First-principles data

The reaction O-H* + WF6 → O-WF5* + HF (first ligand exchange) on 4H-SiC(0001), with one OH on each top Si atom (0.98 nm² cell) was studied in HSE06-D3(BJ)//r²SCAN+rVV10 (remark: r2SCAN+rVV10 missed its lab check on barriers; a lower path may exist; on the hexagonally stacked one of this polytype's two terraces), where its activation energy from the adsorbed state equals 0.97 eV, its E_TS relative to separated reactants equals 0.63 eV, its back-reaction barrier (largest minimum-to-saddle climb) equals 0.90 eV and its energetic span of the reaction path, desorption included (largest rise from any state to a later one) equals 0.97 eV.

Within r²SCAN on HSE06 geometries, Au on Ga's site in wurtzite GaN [P63mc] (charge -1, spin 1/2, about C3v symmetry, nucleus: N with 4 Ga at 1.96 Å, 3.2 Å from the atom with the most spin) is found to have a quadrupolar coupling constant C_Q for nitrogen-14 of 0.10 MHz and a N↑ − N↓ in the atom's Voronoi cell of 0.020 electrons.

the second intermediate in the aqueous cleavage of the Si-N bond of Si(OSiH3)(NH2)2-NHSiH3 (a cluster model of silicon oxynitride) by HF with HCl (3 further explicit waters, etchant at 1 mol/L, its parts already together, associative path; at this point: adduct) was studied in B3LYP-D4/C-PCM, where its Si–N distance to the leaving group equals 1.769 Å, its new Si–F bond length equals 1.713 Å and its angle θ between the newly formed bond and the bond to the leaving group (LG) equals 175 °.

Within r2SCAN, an O atom (bonded to 1 In, 1 Ga and 2 Zn; 3.15 Å from the defect) at an O vacancy holding two H (charge +2; as one H on metal and a hydroxyl; the missing O was bonded to 3 In and 1 Zn; nearest metals In at 2.2 Å, In at 2.4 Å, Zn at 2.5 Å, In at 3.1 Å and In at 3.2 Å) in amorphous mixed oxide of indium, gallium and zinc in the atomic proportions 1:3:6 (remark: not checked against measurements; a learned potential made the glass; without the cell's charged background, about 0.2 eV higher per unit of positive charge; with the core hole its sign may differ) is found to have a ΔE_B(O 1s, initial state) with respect to the pristine-film O average of 0.74 eV and a ΔE_B(O 1s, initial state) with respect to the same site in the defect-free cell of 0.59 eV.

Within ωB97M-V/C-PCM//B3LYP-D4, aqueous cleavage of the Hf-O bond in Hf(OH)3-OTi(OH)3 (cluster model of doped or mixed HfO2) by HF with H3O⁺ (extra explicit H2O: 3, etchant: 1 mol/L, preassociated, pathway: metal binds incoming ligand first) (remark: this method missed its lab check; the change with temperature is unreliable; the metal has fewer neighbors than in many solids, so may react far more easily than its film; the metal may hold too few waters; ωB97M-V's barriers on metals are below measured ones; forms with a further bridge, which can be much lower, were left out) is found to have a log10(k_Eyring/s⁻¹) per bond at 80 °C with 1 mol/L pre-associated etchant of 0.7.

Within r2SCAN, an As_{i} center in cubic gallium phosphide (at the global minimum of its migration energy profile) (remark: a rival form or path lies close; not checked against measurements) is found to have a lowest principal value of the elastic dipole tensor for q = +1, E_F = E_VBM (positive = expansive) of 9.6 eV, a second-largest principal value of the elastic dipole tensor P_ij at q = +1 with the Fermi level at the valence band edge (positive sign for expansion) of 12.9 eV and an elastic dipole tensor, max. principal value (q = +1, E_F at VBM, > 0 for expansion) of 24.3 eV.

cerium-doped cubic SrTiO3 (space group Pm-3m), 3.7% Ti-site substitution, 6.2×10²⁰ cm⁻³ (periodically repeated neutral dopants, lattice constants fixed at the undoped r2SCAN values, no SOC) was studied in TASK on r²SCAN geometries (remark: not checked against measurements; forms that distort the whole host were lower), where its mean energy of the Ce f level in the conduction band (above the valence band edge) equals 3.68 eV, its bottom of the Ce f level in the conduction band (above the valence band edge) equals 3.25 eV, its top of the Ce f level in the conduction band (above the valence band edge) equals 4.29 eV, its filling of the Ce f level in the conduction band equals 0.0 % and its share on Ce of the Ce f level in the conduction band equals 61 %.

An O atom (bonded to 1 In and 2 Ga; to 2 In and 2 Ga without the defect; 2.60 Å from the defect) at an O vacancy holding two H (charge +2; as one H on metal and a hydroxyl; the missing O was bonded to 1 In, 2 Ga and 1 Zn; nearest metals Ga at 1.7 Å, Zn at 2.0 Å, In at 2.2 Å, Ga at 2.9 Å and In at 3.8 Å) in amorphous mixed oxide of indium, gallium and zinc in the atomic proportions 2:1:1 was studied in HSE06 on r²SCAN geometries (remark: such values missed their lab check; a learned potential made the glass), where its C_Q(¹⁷O) equals -4.50 MHz.

Within HSE06 on r²SCAN geometries, an O atom (bonded to 2 In and 1 Zn; 2.83 Å from the defect) at an O vacancy holding one H (charge -1; as H on metal; the missing O was bonded to 2 In, 1 Ga and 1 Zn; nearest metals In at 1.8 Å, Zn at 1.9 Å, Ga at 2.3 Å, In at 2.6 Å and Zn at 3.0 Å) in amorphous-phase InGaZnO4 (remark: such values missed their lab check; a learned potential made the glass; it may ionize in a larger cell; metals trap two of the electrons, and in HSE06 such forms are almost never as stable as charge +1) is found to have a C_Q(¹⁷O) of 5.22 MHz.

An ordered monolayer of the thiol C6H6S (R-SH → RS* + H*, R = phenyl, H* on a surface anion) on bare tetragonal SrTiO3(001), SrO-ended (areal density 2.2 nm⁻², 2-molecule supercell) was studied in rev-vdW-DF2 (remark: this kind of calculation missed its lab check; such tilts were far too large), where its mean chain tilt from the substrate normal equals 80.5 °.

An In atom (bonded to 7 O; to 6 O without the defect; 3.96 Å from the defect) at an O vacancy (charge 0; the missing O was bonded to 2 In and 2 Ga; nearest metals In at 1.8 Å, Ga at 1.8 Å, In at 2.1 Å, Ga at 2.3 Å and Ga at 3.7 Å) in amorphous indium gallium oxide with an atomic In:Ga ratio of 2:1 was studied in HSE06 on r²SCAN geometries (remark: such values missed their lab check, which had only other elements; a learned potential made the glass), where its QCC C_Q for In-115 equals -184 MHz.

Within HSE06 (partly with r²SCAN force constants) + T-matrix and Boltzmann transport, a Cl_{P} center in ZB indium phosphide (uncharged, Cl shifted off its lattice site, akin to an interstitial next to a vacancy, 1E20 defects per cm³) (remark: the same calculation in r2SCAN missed its lab check; rough, as an atom is too loosely held to be harmonic) is found to have a κ_L at 200 K of 18.0 W m⁻¹ K⁻¹, a κ_L at 400 K of 11.8 W m⁻¹ K⁻¹ and a κ_L at 600 K of 8.96 W m⁻¹ K⁻¹.

A C atom (bonded to 3 H and O; one of 3 alike) of intact adsorbed PO(OMe)3 on bare Cu(111) (coverage 1.14 per nm²) was studied in r²SCAN+rVV10, where its internuclear distance of the carbon-hydrogen bond equals 1.09 Å, its internuclear distance of the carbon-oxygen bond equals 1.45 Å and its vertical offset Δz from the highest non-H atom of the pre-adsorption surface equals 3.6 Å.

Within HSE06, a Mn_{Sn} center in cassiterite (tin dioxide) (charge -1, spin 2, about C2h symmetry, nucleus: O with 2 Sn at 2.00 to 2.01 Å and 1 Mn at 2.12 Å, 2.12 Å from the atom with the most spin, mean of 2 alike) is found to have an isotropic hyperfine parameter a for ¹⁷O of -13.1 MHz, a ¹⁷O anisotropic hfi parameter (A∥ − a)/2 of -1.58 MHz, a nuclear quadrupole coupling constant of ¹⁷O of 5.79 MHz, a quadrupole asymmetry parameter of 0.78, a N↑ − N↓ in the atom's Voronoi cell of 0.055 electrons and a site-projected net spin of s character (PAW sphere) of 0.006 electrons.

Within rev-vdW-DF2, the SiH2CH3–H bond-breaking step SiH3CH3* → SiH2CH3* + H* on Si-terminated Mo3Si(110) with 3.7 N(CH3)2 nm⁻² preadsorbed (slab area 1.35 × 10⁻¹⁴ cm² per cell) (remark: the layer rearranges into a higher form than its reference, and a lower one may exist; the search may have missed a lower arrangement of the layer) is found to have a breaking Si-H bond distance at the TS of 2.44 Å, an imaginary frequency of the transition state (magnitude, rigid slab) of 232 cm-1, a net Bader charge on the adsorbate in the activated complex of -0.56 e and a ΔZPE‡ (forward) of -0.08 eV.

Within HSE06, a regular Si-Si bond with added 2 H near the interface of SiO2 on Si0.75Ge0.25(001) strained to Si (1.6 Å deep in Si0.75Ge0.25, measured from interface 1) (remark: one site in one model; the defect moves or rebonds away from this site; its depth differs with its charge; this method missed its lab check) is found to have an isotropic part of the 73Ge hyperfine tensor at the atom with the largest spin, charge state +1 of -125.8 MHz.